We ran optB86b-vdW on MgCuZnCdSe4 (I-4, no. 82) (under an applied pressure of 6 GPa) and found that its calculated band gap is 0.00 eV.